{"compound": "Ni_i in amorphous CaMgSi2O6", "system": "q = +3, E_F = E_g/2 above the VBM, average of the lowest-energy sites of all cells", "method": "HSE06 on r2SCAN geometries", "remark": "not checked against measurements; a learned potential made the glass; an electronic state is unsure", "solution energy referenced to the isolated Ni atom [eV]": 0.37}
{"compound": "Ti2N", "space_group": "P4_2/mnm, no. 136", "system": "aluminum in an interstitial position", "method": "RPBE on r2SCAN geometries", "remark": "not checked against measurements", "Al defect formation energy (reference: elemental bulk Al) [eV]": 4.49}
{"compound": "ZrO2 with an amorphous structure", "system": "one Ne atom, lowest-energy interstitial site of one cell, centre 2.38 Å from the nearest pristine host atom, shortest contact with the host Ne···Zr 2.52 Å", "method": "PBE0-D3(BJ) on r2SCAN+rVV10 geometries", "remark": "not checked against measurements; a learned potential made the glass", "solution energy (relative to the free gas, negative if bound) [eV]": 0.49}
{"compound": "TiSi2", "space_group": "Fddd, no. 70", "system": "Br bound to the Si vacancy, Br coordination: 5 Ti + 9 Si, vacancy E_f included, Br ref.: HBr with H2 evolved, Si ref.: pure element", "method": "r2SCAN", "remark": "not checked against measurements", "E_sol (no ZPE) [eV]": 2.19, "solution energy E_sol including zero-point energy [eV]": 2.20}
{"compound": "SiO2 with an amorphous structure", "system": "one N2 molecule, lowest-energy interstitial site of one cell, centre 3.2 Å from the nearest pristine host atom, shortest contact with the host N···O 3.16 Å", "method": "rev-vdW-DF2 on r2SCAN+rVV10 geometries", "remark": "not checked against measurements; a learned potential made the glass", "solution energy (relative to the free gas, negative if bound) [eV]": -0.24}
{"compound": "ZrSiO4 with an amorphous structure", "system": "one He atom, lowest-energy interstitial site of one cell, centre 2.56 Å from the nearest pristine host atom, shortest contact with the host He···O 2.63 Å", "method": "r2SCAN on r2SCAN+rVV10 geometries", "remark": "not checked against measurements; a learned potential made the glass", "solution energy (relative to the free gas, negative if bound) [eV]": 0.06}
{"compound": "NiAl", "space_group": "Pm-3m", "system": "Hf on Al's site, rich limits set by the pure elements or spontaneous vacancies, ignoring other compounds", "method": "optB86b-vdW on r2SCAN geometries", "remark": "not checked against measurements", "dissolution energy of Hf from bulk Hf (Ni-rich) [eV]": -0.55, "dissolution energy of Hf from bulk Hf (Al-rich) [eV]": 0.52}
{"compound": "Cu_i in amorphous HfO2", "system": "q = +2, E_F = E_g/2 above the VBM, average of the lowest-energy sites of all cells", "method": "r2SCAN+rVV10 on r2SCAN geometries", "remark": "not checked against measurements; a learned potential made the glass; the glass settled further in some cells", "formation energy in the Cu-rich limit (bulk Cu reference) [eV]": 1.49, "solution energy referenced to the isolated Cu atom [eV]": -2.64}
{"compound": "NiSi", "space_group": "Pnma, no. 62", "system": "silver at the silicon position, rich limits from the elemental reference phases or the onset of spontaneous vacancy formation, neglecting secondary compound phases", "method": "optB86b-vdW on r2SCAN geometries", "remark": "not checked against measurements", "dissolution energy of Ag from bulk Ag (Ni-rich) [eV]": 0.70, "dissolution energy of Ag from bulk Ag (Si-rich) [eV]": 1.68}
{"compound": "Cu_i in amorphous Zn2SiO4", "system": "q = +1, E_F = E_g/2 above the VBM, average of the lowest-energy sites of all cells", "method": "r2SCAN+rVV10 on r2SCAN geometries", "remark": "not checked against measurements; a learned potential made the glass", "formation energy in the Cu-rich limit (bulk Cu reference) [eV]": 0.26, "solution energy referenced to the isolated Cu atom [eV]": -3.87}
{"compound": "an extra Ir atom in amorphous Cu50Ta50", "system": "relaxed from the largest voids, mean over sites", "method": "RPBE on r2SCAN geometries", "remark": "not checked against measurements; a learned potential made the glass", "formation energy in the Ir-rich limit (bulk Ir reference) [eV]": -0.50}
{"compound": "AlRu", "space_group": "Pm-3m, no. 221", "system": "copper at the ruthenium position", "method": "r2SCAN", "remark": "not checked against measurements", "solution energy of Cu relative to bulk Cu and bulk Ru [eV]": 0.20}
{"compound": "TiSi", "space_group": "Pnma", "system": "F trapped at a vacancy of Ti, F next to 3 Ti and 3 Si, including the vacancy's formation, F taken from F2 gas, removed Ti referred to the pure element", "method": "PBEsol on rescaled r2SCAN geometries", "remark": "not checked against measurements", "E_sol (no ZPE) [eV]": 1.57, "zero-point-corrected dissolution energy (zero-point term from r²SCAN) [eV]": 1.58}
{"compound": "Ti2CN", "space_group": "I4_1/amd, no. 141", "system": "molybdenum in an interstitial position, alloy with an ordered atomic arrangement", "method": "r2SCAN", "remark": "not checked against measurements", "Mo defect formation energy (reference: elemental bulk Mo) [eV]": 9.97}
{"compound": "Mo", "space_group": "Im-3m, no. 229", "system": "Br bound to a monovacancy, Br coordination: 14 Mo, incl. E_f(vacancy), Br source: HBr, H2 released", "method": "r2SCAN+rVV10 on rescaled r2SCAN geometries", "remark": "not checked against measurements", "E_sol (no ZPE) [eV]": 3.81, "zero-point-corrected dissolution energy (zero-point term from r²SCAN) [eV]": 3.80}
{"compound": "Mo2N", "space_group": "I4_1/amd, no. 141", "system": "copper at the molybdenum position", "method": "RPBE on r2SCAN geometries", "remark": "not checked against measurements; the host's order may not be its lowest; the perfect host can distort, which makes this less sure; the ideal crystal is unstable in this method; may not be converged with the cell's size", "solution energy of Cu relative to bulk Cu and bulk Mo [eV]": 0.46}